Calculated properties

hexagonal dinickel boride [P-62m, #189] by N12 => formation energy per atom -0.38 eV atom⁻¹ [measured: Ni2B (tetragonal, I4/mcm): formation enthalpy = -63.8 kJ/mol (298 K)]
CuPd2In [Fm-3m] by optB88-vdW => near-Fermi-level density of states (DOS, window half-width ≈ 0.2 eV) 0.405 states/eV per atom, Fermi velocity averaged over the Fermi surface 8.231 10⁵ m/s
V2S3 [R-3c], at 4 GPa by optB88-vdW => near-Fermi-level density of states (DOS, window half-width ≈ 0.2 eV) 0.588 states/eV per atom
hexagonal C<sub>2</sub>GeSi [P-6m2, #187], P = 4.5 GPa by LDA => atomic volume 13.0 Å3/atom
rhombohedral thallium tin trichloride [R-3, #148] by r2SCAN+rVV10 => hole effective mass m<sub>h</sub>* harmonically averaged over directions 1.953 m0, second-order elastic constant C<sub>11</sub> 22.02 GPa, second-order elastic constant C<sub>12</sub> 17.97 GPa, second-order elastic constant C<sub>13</sub> 6.46 GPa, second-order elastic constant C<sub>33</sub> 16.48 GPa
AlGaSe5 [I-4] by SevenNet-0 (machine-learned potential) => isotropic aggregate V<sub>S</sub> 1.743 km/s, Debye characteristic temperature from elastic data 192.0 K
NaCu3S2 [P-3m1] by PBEsol => second-order elastic constant C<sub>13</sub> 16.12 GPa, second-order elastic constant C<sub>33</sub> 25.57 GPa, second-order elastic constant C<sub>44</sub> 12.53 GPa, Poisson's ratio (Voigt–Reuss–Hill average) 0.289, longitudinal sound velocity v<sub>l</sub> (polycrystalline) 3.308 km/s, isotropic aggregate V<sub>S</sub> 1.801 km/s
hexagonal CaClHS [P6<sub>3</sub>mc, #186], cell parameters taken from SrHSCl by r²SCAN => static dielectric constant κ 6.8
Hf4CN3 [Cmmm] by r²SCAN => electrical resistivity at 300 K 14.2 μΩ-cm
Se [C2/m] by BEEF-vdW => minimum optical phonon frequency ω<sub>min</sub> at the Γ point (imaginary modes negative) -53.04 cm⁻¹
rhombohedral Ba<sub>2</sub>GeI<sub>6</sub> [R-3m, #166] by r2SCAN+rVV10 (remark: doubtful: it includes the strain energy of another functional's geometry) => formation energy per atom -1.63 eV atom⁻¹
trigonal HgTe<sub>5</sub>Zn<sub>4</sub> [P3m1, #156] by PBEsol => second-order elastic constant C<sub>13</sub> 27.89 GPa, second-order elastic constant C<sub>33</sub> 95.31 GPa, second-order elastic constant C<sub>44</sub> 17.23 GPa, Poisson's ratio (Voigt–Reuss–Hill average) 0.309, longitudinal sound velocity v<sub>l</sub> (polycrystalline) 3.470 km/s, isotropic aggregate V<sub>S</sub> 1.823 km/s
tetragonal HLiPt [P4/mmm, #123] by optB88-vdW => c-axis resistivity scaling figure of merit (ρ<sub>0λ</sub>) 15.87 10⁻¹⁶ Ω m²
orthorhombic Mo<sub>5</sub>Ti<sub>3</sub> [Fmmm, #69] by PET-MAD-S 1.6 (machine-learned potential) => compression modulus 163 GPa
cubic InLiPtZr [F-43m, #216] by vdW-DF3-opt2 => formation energy per atom -0.76 eV atom⁻¹
monoclinic yttrium diselenide [C2/m, #12] by HSE06 => calculated energy band gap 2.40 eV
VWSi2C4 [P3m1], on the lattice of HfWSi2C4 by MS-PBEl => near-Fermi-level density of states (DOS, window half-width ≈ 0.2 eV) 0.364 states/eV per atom
Zr3SeTe5 [P3m1] by rVV10 => formation energy per atom -0.92 eV atom⁻¹
orthorhombic ClP<sub>3</sub> [Cmc2<sub>1</sub>, #36] by rVV10 => minimum optical phonon frequency ω<sub>min</sub> at the Γ point (imaginary modes negative) -133.3 cm⁻¹
Pd2AuIn [P4/mmm] by LDA (remark: without LO-TO splitting) => highest optical phonon frequency at Γ 193 cm⁻¹
tetragonal AgAuGa<sub>2</sub>Se<sub>4</sub> [I-4, #82] by HISS => calculated smallest valence-to-conduction band gap at the same k-point 1.286 eV, hole effective mass m<sub>h</sub>* harmonically averaged over directions 0.281 m0
orthorhombic GeO<sub>6</sub>Sn<sub>2</sub>Sr [Imm2, #44] by HISS => calculated smallest valence-to-conduction band gap at the same k-point 4.363 eV
monoclinic AsGa<sub>5</sub>N<sub>2</sub>Sb<sub>2</sub> [Cm, #8] by r²SCAN => mass density 5.956 g/cm³, mean nearest-neighbour (NN) spacing 2.151 angstrom, a 12.69 angstrom, b-axis lattice constant 3.771 angstrom, cell parameter along the c axis 9.359 angstrom, conventional unit-cell parameter β 120.1 deg
cubic AgBr<sub>6</sub>Fr<sub>2</sub>Lu [Fm-3m, #225], +0.75% uniaxial deformation along [110] by HSE06 => calculated smallest valence-to-conduction band gap at the same k-point 4.603 eV
cubic Cu<sub>2</sub>TiZn [F-43m, #216] by HSE06 => atomic volume 13.4 Å3/atom
oP10-chromium tetraboride by HSE06 => near-Fermi-level density of states (DOS, window half-width ≈ 0.4 eV) 0.066 states/eV per atom
monoclinic Al<sub>4</sub>As<sub>5</sub>P<sub>3</sub>Sb<sub>4</sub> [Cm, #8] by r2SCAN+D3(BJ)-ATM => atomic volume 26.1 Å3/atom
tetragonal LaNi<sub>2</sub>TiZn [I-4m2, #119] by SevenNet-l3i5 (machine-learned potential) => formation energy per atom -0.39 eV atom⁻¹
rhombohedral K<sub>4</sub>Sb<sub>2</sub>Zn [R-3m, #166] by PET-OMAD-S (machine-learned potential) => formation energy per atom -0.41 eV atom⁻¹
pyrite-type magnesium fluoride by r²SCAN => minimum optical phonon frequency ω<sub>min</sub> at the Γ point (imaginary modes negative) 128.0 cm⁻¹, directionally averaged lattice thermal conductivity κ<sub>L</sub> at 300 K 10.28 W m⁻¹ K⁻¹, average lattice thermal conductivity of the isotopically pure crystal at 300 K 10.39 W m⁻¹ K⁻¹ [measured: MgF2 (P42/mnm): thermal conductivity = 14.6 W/(m K) (329 K)]
tetragonal Al<sub>4</sub>InP<sub>4</sub>Sb [I-4, #82] by PBEsol => compression modulus 75 GPa
B2AsN [P-4m2] by HSE06 => calculated energy band gap 0.93 eV